{"formula": "Ti₂AlN", "sg": "P6₃/mmc, hexagonal", "case": "antimony diffusion via vacancies, on the Al sublattice, in a pair with one Al vacancy", "xc": "r²SCAN", "remark": "this method missed its lab check; diffusion in real samples may be far faster", "activation energy of diffusion with equilibrium vacancies, referenced to bulk Al [eV]": 3.65}
{"formula": "TiSi", "sg": "Pnma, orthorhombic", "case": "zirconium diffusion via vacancies, Ti-site substitution plus Ti vacancy, b < c < a cell convention, element-rich limits at the elemental phases or spontaneous vacancy onset, ignoring other compounds", "xc": "optB86b-vdW on r²SCAN geometries", "remark": "the same calculation in r2SCAN missed its lab check; diffusion in real samples may be far faster", "Ti-rich activation energy for diffusion via equilibrium vacancies [eV]": 6.62, "Si-rich activation energy for diffusion via equilibrium vacancies [eV]": 5.07}
{"formula": "TiTaN₂", "sg": "I4₁/amd, tetragonal", "case": "bismuth diffusion via vacancies, ordered alloy, substitutional on the N site, paired with a N vacancy", "xc": "PBEsol on r²SCAN geometries", "remark": "the same calculation in r2SCAN missed its lab check; diffusion in real samples may be far faster", "diffusion activation energy at the equilibrium vacancy concentration, N₂ reference [eV]": 4.17}
{"formula": "Ni₂Al₃", "sg": "P3̄m1, trigonal", "case": "iridium diffusion via vacancies, Al-site species + V_Al pair, chemical-potential range cut off by elemental precipitation or spontaneous vacancies, stability against other compounds not imposed", "xc": "RPBE on r²SCAN geometries", "remark": "the same calculation in r2SCAN missed its lab check; diffusion in real samples may be far faster", "Ni-rich activation energy for diffusion via equilibrium vacancies [eV]": 2.78, "Al-rich activation energy for diffusion via equilibrium vacancies [eV]": 3.77}
{"formula": "RuTi", "sg": "Pm3̄m, cubic", "case": "zirconium diffusion via vacancies, Ti-site species + V_Ti pair, chemical-potential range cut off by elemental precipitation or spontaneous vacancies, stability against other compounds not imposed", "xc": "PBEsol on r²SCAN geometries", "remark": "the same calculation in r2SCAN missed its lab check; an upper bound; diffusion in real samples may be far faster", "Ru-rich activation energy for diffusion via equilibrium vacancies [eV]": 4.64, "Ti-rich activation energy for diffusion via equilibrium vacancies [eV]": 6.15}
{"formula": "ZrC", "sg": "Fm3̄m, cubic", "case": "scandium diffusion via vacancies, Zr-site species + V_Zr pair, chemical-potential range cut off by elemental precipitation or spontaneous vacancies, stability against other compounds not imposed", "xc": "PBEsol on r²SCAN geometries", "remark": "the same calculation in r2SCAN missed its lab check; a lower path may be missing; diffusion in real samples may be far faster", "Zr-rich activation energy for diffusion via equilibrium vacancies [eV]": 12.07, "C-rich activation energy for diffusion via equilibrium vacancies [eV]": 11.10}
{"formula": "Ta", "sg": "Im3̄m, cubic", "case": "lithium diffusion via vacancies, on the Ta sublattice, in a pair with one Ta vacancy", "xc": "RPBE on r²SCAN geometries", "remark": "the same calculation in r2SCAN missed its lab check on differences between solutes", "Q with thermal equilibrium vacancies [eV]": 3.50, "Q at fixed vacancy concentration [eV]": 0.56}
{"formula": "Nb4N3", "sg": "I4/mmm", "case": "Li migration by the vacancy mechanism, on Nb's site, paired with a vacancy of Nb, rich limits set by the pure elements or spontaneous vacancies, ignoring other compounds", "xc": "r²SCAN", "remark": "this method missed its lab check; diffusion in real samples may be far faster", "Nb-rich activation energy for diffusion via equilibrium vacancies [eV]": 5.20, "N-rich activation energy for diffusion via equilibrium vacancies [eV]": 3.57}
{"formula": "RhSi", "sg": "Pnma, orthorhombic", "case": "sodium diffusion via vacancies, Si sublattice, paired with V_Si, lattice parameters b < a < c, rich limits at the elemental references or the onset of spontaneous vacancy formation, other compounds not considered", "xc": "optB86b-vdW on r²SCAN geometries", "remark": "the same calculation in r2SCAN missed its lab check; diffusion in real samples may be far faster", "Rh-rich activation energy for diffusion via equilibrium vacancies [eV]": 2.14, "Si-rich activation energy for diffusion via equilibrium vacancies [eV]": 3.70}
{"formula": "TiB₂", "sg": "P6/mmm, hexagonal", "case": "rhenium diffusion via vacancies, Ti-site species + V_Ti pair, chemical-potential range cut off by elemental precipitation or spontaneous vacancies, stability against other compounds not imposed", "xc": "optB86b-vdW on r²SCAN geometries", "remark": "the same calculation in r2SCAN missed its lab check; may not be converged with the cell's size; diffusion in real samples may be far faster", "Ti-rich activation energy for diffusion via equilibrium vacancies [eV]": 11.41, "B-rich activation energy for diffusion via equilibrium vacancies [eV]": 8.12}
{"formula": "RuAl", "sg": "Pm-3m", "case": "Ca migration by the vacancy mechanism, on Ru's site, paired with a vacancy of Ru, rich limits set by the pure elements or spontaneous vacancies, ignoring other compounds", "xc": "PBEsol on r²SCAN geometries", "remark": "the same calculation in r2SCAN missed its lab check; an upper bound; diffusion in real samples may be far faster", "Ru-rich activation energy for diffusion via equilibrium vacancies [eV]": 3.73, "Al-rich activation energy for diffusion via equilibrium vacancies [eV]": 2.48}
{"formula": "W", "sg": "Pm-3n", "case": "Ca migration by the vacancy mechanism, on W's site, paired with a vacancy of W", "xc": "optB86b-vdW on r²SCAN geometries", "remark": "the same calculation in r2SCAN missed its lab check on differences between solutes", "Q with thermal equilibrium vacancies [eV]": 5.62, "Q at fixed vacancy concentration [eV]": 2.01}
{"formula": "Re", "sg": "P6₃/mmc, hexagonal", "case": "osmium diffusion via vacancies, on the Re sublattice, in a pair with one Re vacancy", "xc": "PBEsol on r²SCAN geometries", "remark": "the same calculation in r2SCAN missed its lab check on differences between solutes", "Q with thermal equilibrium vacancies [eV]": 5.78, "Q at fixed vacancy concentration [eV]": 2.28}
{"formula": "Ti2CN", "sg": "I41/amd", "case": "Hf migration by the vacancy mechanism, an ordered alloy, on Ti's site, paired with a vacancy of Ti", "xc": "PBEsol on r²SCAN geometries", "remark": "the same calculation in r2SCAN missed its lab check; diffusion in real samples may be far faster", "activation energy of diffusion with equilibrium vacancies, referenced to bulk Ti [eV]": 10.67}
{"formula": "NbN", "sg": "P-6m2", "case": "Os migration by the vacancy mechanism, on Nb's site, paired with a vacancy of Nb, rich limits set by the pure elements or spontaneous vacancies, ignoring other compounds", "xc": "RPBE on r²SCAN geometries", "remark": "the same calculation in r2SCAN missed its lab check; diffusion in real samples may be far faster", "Nb-rich activation energy for diffusion via equilibrium vacancies [eV]": 5.16, "N-rich activation energy for diffusion via equilibrium vacancies [eV]": 3.25}
{"formula": "NiSi2", "sg": "Fm-3m", "case": "Pd migration by the vacancy mechanism, on Si's site, paired with a vacancy of Si, rich limits set by the pure elements or spontaneous vacancies, ignoring other compounds", "xc": "RPBE on r²SCAN geometries", "remark": "the same calculation in r2SCAN missed its lab check; a lower, disordered structure isn't counted; may not be converged with the cell's size; diffusion in real samples may be far faster", "Ni-rich activation energy for diffusion via equilibrium vacancies [eV]": 1.73, "Si-rich activation energy for diffusion via equilibrium vacancies [eV]": 2.20}
{"formula": "MoP", "sg": "P6̄m2, hexagonal", "case": "nickel diffusion via vacancies, Mo-site species + V_Mo pair, chemical-potential range cut off by elemental precipitation or spontaneous vacancies, stability against other compounds not imposed", "xc": "r²SCAN", "remark": "this method missed its lab check; diffusion in real samples may be far faster", "Mo-rich activation energy for diffusion via equilibrium vacancies [eV]": 5.94, "P-rich activation energy for diffusion via equilibrium vacancies [eV]": 4.53}
{"formula": "Ru₂Al₃", "sg": "I4/mmm, tetragonal", "case": "silver diffusion via vacancies, Ru-site species + V_Ru pair, chemical-potential range cut off by elemental precipitation or spontaneous vacancies, stability against other compounds not imposed", "xc": "optB86b-vdW on r²SCAN geometries", "remark": "the same calculation in r2SCAN missed its lab check; an upper bound; diffusion in real samples may be far faster", "Ru-rich activation energy for diffusion via equilibrium vacancies [eV]": 5.35, "Al-rich activation energy for diffusion via equilibrium vacancies [eV]": 3.68}
{"formula": "Mo3Al", "sg": "Pm-3n", "case": "Co migration by the vacancy mechanism, on Mo's site, paired with a vacancy of Mo, rich limits set by the pure elements or spontaneous vacancies, ignoring other compounds", "xc": "optB86b-vdW on r²SCAN geometries", "remark": "the same calculation in r2SCAN missed its lab check; an upper bound; diffusion in real samples may be far faster", "Mo-rich activation energy for diffusion via equilibrium vacancies [eV]": 5.62, "Al-rich activation energy for diffusion via equilibrium vacancies [eV]": 5.32}
{"formula": "TaN", "sg": "P-6m2", "case": "Fe migration by the vacancy mechanism, on N's site, paired with a vacancy of N, rich limits set by the pure elements or spontaneous vacancies, ignoring other compounds", "xc": "r²SCAN", "remark": "this method missed its lab check; may not be converged with the cell's size; a lower path may be missing; diffusion in real samples may be far faster", "Ta-rich activation energy for diffusion via equilibrium vacancies [eV]": 4.23, "N-rich activation energy for diffusion via equilibrium vacancies [eV]": 6.88}
{"formula": "CuAl2", "sg": "I4/mcm", "case": "Y migration by the vacancy mechanism, on Al's site, paired with a vacancy of Al, rich limits set by the pure elements or spontaneous vacancies, ignoring other compounds", "xc": "PBEsol on r²SCAN geometries", "remark": "the same calculation in r2SCAN missed its lab check; an upper bound; diffusion in real samples may be far faster", "Cu-rich activation energy for diffusion via equilibrium vacancies [eV]": 1.78, "Al-rich activation energy for diffusion via equilibrium vacancies [eV]": 2.04}
{"formula": "Ag", "sg": "Fm-3m", "case": "Hf migration by the vacancy mechanism, on Ag's site, paired with a vacancy of Ag", "xc": "PBEsol on r²SCAN geometries", "remark": "the same calculation in r2SCAN missed its lab check on differences between solutes", "Q with thermal equilibrium vacancies [eV]": 2.05, "Q at fixed vacancy concentration [eV]": 1.06}
{"formula": "ScAl", "sg": "Pm3̄m, cubic", "case": "tantalum diffusion via vacancies, Sc-site species + V_Sc pair, chemical-potential range cut off by elemental precipitation or spontaneous vacancies, stability against other compounds not imposed", "xc": "RPBE on r²SCAN geometries", "remark": "the same calculation in r2SCAN missed its lab check; diffusion in real samples may be far faster", "Sc-rich activation energy for diffusion via equilibrium vacancies [eV]": 2.48, "Al-rich activation energy for diffusion via equilibrium vacancies [eV]": 1.61}
{"formula": "TiSi₂", "sg": "Fddd, orthorhombic", "case": "cobalt diffusion via vacancies, starting from Co_Si + V_Si, lowest-energy pair with Co moved to the Ti site, axes a < b < c, rich limits from the elemental phases or spontaneous vacancy formation, competing compounds ignored", "xc": "optB86b-vdW on r²SCAN geometries", "remark": "the same calculation in r2SCAN missed its lab check; an upper bound; diffusion in real samples may be far faster", "Ti-rich activation energy for diffusion via equilibrium vacancies [eV]": 1.95, "Si-rich activation energy for diffusion via equilibrium vacancies [eV]": 2.78}
{"formula": "RuSi", "sg": "Pm3̄m, cubic", "case": "chromium diffusion via vacancies, Ru-site species + V_Ru pair, chemical-potential range cut off by elemental precipitation or spontaneous vacancies, stability against other compounds not imposed", "xc": "PBEsol on r²SCAN geometries", "remark": "the same calculation in r2SCAN missed its lab check; may not be converged with the cell's size; an upper bound; sensitive to the numerical settings; diffusion in real samples may be far faster", "Ru-rich activation energy for diffusion via equilibrium vacancies [eV]": 5.29, "Si-rich activation energy for diffusion via equilibrium vacancies [eV]": 4.37}
{"formula": "AuAl2", "sg": "Fm-3m", "case": "Ir migration by the vacancy mechanism, on Al's site, paired with a vacancy of Al, rich limits set by the pure elements or spontaneous vacancies, ignoring other compounds", "xc": "PBEsol on r²SCAN geometries", "remark": "the same calculation in r2SCAN missed its lab check; diffusion in real samples may be far faster", "Au-rich activation energy for diffusion via equilibrium vacancies [eV]": 1.77, "Al-rich activation energy for diffusion via equilibrium vacancies [eV]": 2.45}
{"formula": "V₂N", "sg": "P3̄1m, trigonal", "case": "titanium diffusion via vacancies, at a V lattice site with a paired V vacancy, rich limits bounded by the pure elements or by spontaneously forming vacancies, no competing compounds included", "xc": "PBEsol on r²SCAN geometries", "remark": "the same calculation in r2SCAN missed its lab check; a lower path may be missing; diffusion in real samples may be far faster", "V-rich activation energy for diffusion via equilibrium vacancies [eV]": 5.65, "N-rich activation energy for diffusion via equilibrium vacancies [eV]": 3.96}
{"formula": "WSi2", "sg": "I4/mmm", "case": "Re migration by the vacancy mechanism, on W's site, paired with a vacancy of W, rich limits set by the pure elements or spontaneous vacancies, ignoring other compounds", "xc": "PBEsol on r²SCAN geometries", "remark": "the same calculation in r2SCAN missed its lab check; may not be converged with the cell's size; a structure wasn't relaxed in its final electronic state; an upper bound; diffusion in real samples may be far faster", "W-rich activation energy for diffusion via equilibrium vacancies [eV]": 9.96, "Si-rich activation energy for diffusion via equilibrium vacancies [eV]": 8.62}
{"formula": "RhAl", "sg": "Pm3̄m, cubic", "case": "cadmium diffusion via vacancies, Rh-site species + V_Rh pair, chemical-potential range cut off by elemental precipitation or spontaneous vacancies, stability against other compounds not imposed", "xc": "r²SCAN", "remark": "this method missed its lab check; may not be converged with the cell's size; an upper bound; diffusion in real samples may be far faster", "Rh-rich activation energy for diffusion via equilibrium vacancies [eV]": 5.11, "Al-rich activation energy for diffusion via equilibrium vacancies [eV]": 3.33}
{"formula": "HfC", "sg": "Fm3̄m, cubic", "case": "manganese diffusion via vacancies, C-site species + V_C pair, chemical-potential range cut off by elemental precipitation or spontaneous vacancies, stability against other compounds not imposed", "xc": "PBEsol on r²SCAN geometries", "remark": "the same calculation in r2SCAN missed its lab check; diffusion in real samples may be far faster", "Hf-rich activation energy for diffusion via equilibrium vacancies [eV]": 2.09, "C-rich activation energy for diffusion via equilibrium vacancies [eV]": 3.30}
{"formula": "NiAl", "sg": "Pm-3m", "case": "Be migration by the vacancy mechanism, on Ni's site, paired with a vacancy of Ni, rich limits set by the pure elements or spontaneous vacancies, ignoring other compounds", "xc": "PBEsol on r²SCAN geometries", "remark": "the same calculation in r2SCAN missed its lab check; an upper bound; diffusion in real samples may be far faster", "Ni-rich activation energy for diffusion via equilibrium vacancies [eV]": 3.53, "Al-rich activation energy for diffusion via equilibrium vacancies [eV]": 2.41}
{"formula": "Ti2N", "sg": "P42/mnm", "case": "In migration by the vacancy mechanism, on Ti's site, paired with a vacancy of Ti, rich limits set by the pure elements or spontaneous vacancies, ignoring other compounds", "xc": "RPBE on r²SCAN geometries", "remark": "the same calculation in r2SCAN missed its lab check; diffusion in real samples may be far faster", "Ti-rich activation energy for diffusion via equilibrium vacancies [eV]": 4.70, "N-rich activation energy for diffusion via equilibrium vacancies [eV]": 2.93}